GGA-PBE gives a 2D slab of ordered Ge<sub>0.5</sub>Sn<sub>0.5</sub>Cl<sub>2</sub> (lattice fixed to that of CdSnCl<sub>4</sub>) an average nearest-neighbor distance of 2.739 angstrom, a thickness between the outermost atoms of 3.050 angstrom and a mean distance between the germanium site and the 6 closest atoms of 2.718 angstrom. GGA-PBEsol predicts that a 2D slab of CrGaBr<sub>6</sub> has an average nearest-neighbor distance of 2.488 angstrom, a thickness between the outermost atoms of 2.883 angstrom, a unit-cell parameter a of 6.370 angstrom and a mean distance between the gallium site and the 6 closest atoms of 2.539 angstrom. GGA-PBEsol predicts that monoclinic AlB<sub>5</sub>N<sub>4</sub>As<sub>2</sub> [Cm] (lattice fixed to that of AlB<sub>5</sub>N<sub>4</sub>P<sub>2</sub>) has an average nearest-neighbor distance of 1.523 angstrom and a mean first-shell distance at the As site of 1.961 angstrom. LDA gives a 2D slab of bismuthyl iodide (uniaxially strained by +1% along a shortest lattice vector) an average nearest-neighbor distance of 2.653 angstrom, a thickness between the outermost atoms of 6.030 angstrom, a shortest center-to-vertex distance in the I coordination polyhedron of 3.324 angstrom, a maximum first-shell bond length around iodine of 4.233 angstrom and a lateral strain ε<sub>lat</sub> (in-plane) of -0.343 %. GGA-PBEsol predicts that a 2D slab of AsP (biaxial in-plane strain ε = +1.5%) has an average nearest-neighbor distance of 2.303 angstrom, a thickness between the outermost atoms of 2.376 angstrom, a shortest center-to-vertex distance in the P coordination polyhedron of 2.206 angstrom and a maximum first-shell bond length around phosphorus of 2.396 angstrom. GGA-PBEsol gives tetragonal Sr<sub>3</sub>CuFe<sub>2</sub>O<sub>6</sub> [P4/mmm] (+1.6% biaxial strain parallel to (001), zero out-of-plane strain) an average nearest-neighbor distance of 2.114 angstrom, a shortest center-to-vertex distance in the O coordination polyhedron of 1.958 angstrom and a maximum first-shell bond length around oxygen of 1.960 angstrom. GGA-PBEsol predicts that CaCoNiP2 [I-4m2] (on the lattice of CaCoNiAs2) has an average nearest-neighbor distance of 2.441 angstrom and a mean distance between the phosphorus site and the 4 closest atoms of 2.259 angstrom. GGA-PBEsol predicts that tetragonal FePdPt<sub>2</sub> [P4/mmm] (lattice fixed to that of FePdNi<sub>2</sub>) has an average nearest-neighbor distance of 2.550 angstrom and a mean distance between the platinum site and the 12 closest atoms of 2.555 angstrom. r²SCAN gives rhombohedral Sc<sub>3</sub>AsS<sub>3</sub> [R3m] (lattice fixed to that of Tl<sub>3</sub>AsS<sub>3</sub>) an average nearest-neighbor distance of 2.363 angstrom and a mean distance between the scandium site and the 3 closest atoms of 2.362 angstrom. GGA-PBE predicts that trigonal CuZn<sub>3</sub>O<sub>4</sub> [P3m1] (lattice fixed to that of CdZn<sub>3</sub>O<sub>4</sub>) has an average nearest-neighbor distance of 2.043 angstrom and a mean distance between the copper site and the 4 closest atoms of 2.062 angstrom. PBE+D3(BJ) predicts that montroydite (HgO) [Pnma] (remark: doubtful) has an average nearest-neighbor distance of 2.066 angstrom and a smallest separation between any mercury atom and another atom of 2.066 angstrom. rev-vdW-DF2 gives rhombohedral GeBiGaTe<sub>4</sub> [R3m] (+2% biaxial strain parallel to (0001), zero out-of-plane strain) an average nearest-neighbor distance of 2.966 angstrom, a shortest center-to-vertex distance in the Bi coordination polyhedron of 3.074 angstrom and a maximum first-shell bond length around bismuth of 3.286 angstrom. GGA-PBEsol gives orthorhombic Nb<sub>2</sub>TiVSi<sub>4</sub> [Pmm2] (uniaxial ε_[100] = +2.4%, ε<sub>⊥</sub> = 0) an average nearest-neighbor distance of 2.577 angstrom, a shortest center-to-vertex distance in the V coordination polyhedron of 2.533 angstrom and a maximum first-shell bond length around vanadium of 2.871 angstrom. GGA-PBE gives a 2D slab of LaOBiS<sub>2</sub> (biaxial in-plane strain ε = +3%) an average nearest-neighbor distance of 2.546 angstrom, a thickness between the outermost atoms of 10.67 angstrom, a shortest center-to-vertex distance in the S coordination polyhedron of 2.481 angstrom and a maximum first-shell bond length around sulfur of 2.951 angstrom. GGA-PBE predicts that WTi4C5 [R-3m] (+3% biaxial strain in the (10-10) plane, other dimensions held) has an average nearest-neighbor distance of 2.183 angstrom, a shortest center-to-vertex distance in the W coordination polyhedron of 2.190 angstrom and a maximum first-shell bond length around tungsten of 2.216 angstrom. GGA-PBE predicts that rhombohedral ordered ScAl<sub>0.5</sub>Ga<sub>0.5</sub>O<sub>3</sub> [R3] (+3.6% biaxial strain parallel to (0001), zero out-of-plane strain) has an average nearest-neighbor distance of 1.998 angstrom and a shortest center-to-vertex distance in the O coordination polyhedron of 1.936 angstrom.